DFT results

compound & system & theory & remark & result \\
\hline
amorphous HfO2 surface with an OH density of 6.7 nm⁻² & reaction Hf(NMe2)4 → HfC8H24N4(H)* (in which the surface's O-H bond parts, with what it took from the surface in brackets; Hf(NMe2)4 = tetrakis(dimethylamido)hafnium) at a full inhibitor layer of benzenethiol (bound by PhSH + OH* → C6H5S* + H2O; 4.2 per nm²), less one molecule per cell,, simulation cell cross-section 1.19 nm² & rev-vdW-DF2//r2SCAN+rVV10 & not checked against measurements; an unconfirmed saddle; one patch of a glass that a learned potential made & ETS − E(separated reactants) -0.54 eV; ETS − EIS, with the adsorbed state as initial state (IS) 0.19 eV; change in transition-state energy on inhibition, inhibited minus uninhibited, most favourable site on each surface 1.33 eV \\
bare W(110) & reaction [C4H10O3P]H* + Hf(NEtMe)4 → [C4H10O3P]Hf(NEtMe)3* + HNEtMe (Hf(NEtMe)4 = tetrakis(ethylmethylamido)hafnium) at a full inhibitor layer of butylphosphonic acid (bound by BuPO3H2 → PC4H10O3* + ½ H2; 5.4 per nm²), less one molecule per cell,, 1.48 nm² cell & r2SCAN+rVV10 & not checked against measurements; a higher saddle may lie on the way; an unconfirmed saddle; the reference layer relaxed to a lower form & ETS − E(separated reactants) 0.41 eV; ETS − EIS, with the adsorbed state as initial state (IS) 1.12 eV \\
a-Si3N4 with 4.3 NH2/nm² and 4.3 NH/nm² & reaction [C5H7O2]* + HfCl4 → Cl* + [C5H7O2]HfCl3 at a full inhibitor layer of acetylacetone (enol) (bound by Hacac + NH2* → C5H7O2* + NH3; 3.4 per nm²), simulation cell cross-section 1.16 nm² & optB88-vdW//r2SCAN+rVV10 & not checked against measurements; its edge-sharing tetrahedra may be unusually reactive; one patch of a glass that a learned potential made; the slab has a lower form & ETS − E(separated reactants) 1.60 eV; ETS − EIS, with the adsorbed state as initial state (IS) 3.04 eV; reaction energy to the adsorbed products, relative to the separated reactants -1.80 eV; overall reaction energy, separated reactants to separated products -0.31 eV \\
amorphous SiO2 surface with an OH density of 4.1 nm⁻² & reaction Mo(CO)6 → Mo(CO)5* + CO at a full inhibitor layer of butylphosphonic acid (bound by BuPO3H2 + OH* → PC4H10O3* + H2O; 3.4 per nm²), simulation cell cross-section 1.45 nm² & HSE06-D3(BJ)//r2SCAN+rVV10 & not checked against measurements; from a constrained structure, not a true saddle; one patch of a glass that a learned potential made; the slab has a lower form & ETS − E(separated reactants) 1.77 eV; ETS − EIS, with the adsorbed state as initial state (IS) 2.59 eV; change in transition-state energy on inhibition, inhibited minus uninhibited, most favourable site on each surface 1.52 eV \\
clean (110) surface of molybdenum & reaction Ru(EtCp)2 → C14H17Ru* + H* (by C-H scission; Ru(EtCp)2 = bis(ethylcyclopentadienyl)ruthenium) at a full inhibitor layer of 3-hexyne (bound by hexyne → C6H9* + ½ H2; 3.3 per nm²), simulation cell cross-section 1.54 nm² & r2SCAN+rVV10 & not checked against measurements; an unconfirmed saddle; the inhibitors move aside, over an unknown barrier & ETS − E(separated reactants) 1.31 eV; ETS − EIS, with the adsorbed state as initial state (IS) 2.12 eV; change in transition-state energy on inhibition, inhibited minus uninhibited, most favourable site on each surface 4.40 eV \\
amorphous Al2O3 surface with an OH density of 7.2 nm⁻² & reaction O-H* + AlMe2(OiPr) → O-AlMe2* + iPrOH (AlMe2(OiPr) = isopropoxodimethylaluminium) at a full inhibitor layer of (dimethylamino)trimethylsilane (bound by SiMe3(NMe2) + H* → SiC3H9* + C2H7N; 2.7 per nm²), less one molecule per cell,, simulation cell cross-section 1.11 nm² & ωB97M-V//r2SCAN+rVV10 & not checked against measurements; one patch of a glass that a learned potential made; the slab has a lower form & ETS − E(separated reactants) -2.37 eV; ETS − EIS, with the adsorbed state as initial state (IS) 0.06 eV; change in transition-state energy on inhibition, inhibited minus uninhibited, most favourable site on each surface -0.04 eV; reaction energy to the adsorbed products, relative to the separated reactants -2.44 eV; overall reaction energy, separated reactants to separated products -1.66 eV \\
clean (0001) surface of ruthenium & reaction Hf(NMe2)4 → C8H23HfN4* + H* (by C-H scission; Hf(NMe2)4 = tetrakis(dimethylamido)hafnium) at a full inhibitor layer of pyridine (bound by pyridine → pyridine*; 2.5 per nm²), simulation cell cross-section 1.57 nm² & rev-vdW-DF2//r2SCAN+rVV10 & not checked against measurements; an unconfirmed saddle; the inhibitors move aside, over an unknown barrier & ETS − E(separated reactants) 0.38 eV; ETS − EIS, with the adsorbed state as initial state (IS) 1.15 eV; change in transition-state energy on inhibition, inhibited minus uninhibited, most favourable site on each surface 3.21 eV \\
clean (111) surface of copper & reaction Ru(dmbd)(CO)3 → Ru(dmbd)(CO)2* + CO* (Ru(dmbd)(CO)3 = tricarbonyl(2,3-dimethylbutadiene)ruthenium) at a full inhibitor layer of butylphosphonic acid (bound by BuPO3H2 → PC4H10O3* + ½ H2; 5.4 per nm²), simulation cell cross-section 1.48 nm² & rev-vdW-DF2//r2SCAN+rVV10 & not checked against measurements; a surface atom is drawn up, over an unknown barrier; from a constrained structure, not a true saddle; the inhibitors move aside, over an unknown barrier & ETS − E(separated reactants) 3.52 eV; ETS − EIS, with the adsorbed state as initial state (IS) 3.90 eV \\
bare Co(0001) & reaction CoCp2 → C10H9Co* + H* (by C-H scission; CoCp2 = bis(cyclopentadienyl)cobalt) at a full inhibitor layer of acetylacetone (enol) (bound by Hacac → C5H7O2* + ½ H2; 2.7 per nm²), 1.47 nm² cell & optB88-vdW//r2SCAN+rVV10 & not checked against measurements; the inhibitors move aside, over an unknown barrier & ETS − E(separated reactants) 1.73 eV; ETS − EIS, with the adsorbed state as initial state (IS) 2.50 eV; change in transition-state energy on inhibition, inhibited minus uninhibited, most favourable site on each surface 2.75 eV \\
pristine (100) surface of TiN & reaction MoF6 → MoF6* (between the inhibitors) at a full inhibitor layer of bis(dimethylamino)dimethylsilane (bound by SiMe2(NMe2)2 → SiC4H12N* + C2H6N*; 1.1 per nm²), less one molecule per cell,, simulation cell cross-section 1.78 nm² & optB88-vdW//r2SCAN+rVV10 & not checked against measurements; a lower path may exist; the top may be a constrained point on the way into the layer & ETS − E(separated reactants) -1.66 eV; ETS − EIS, with the adsorbed state as initial state (IS) 3.24 eV \\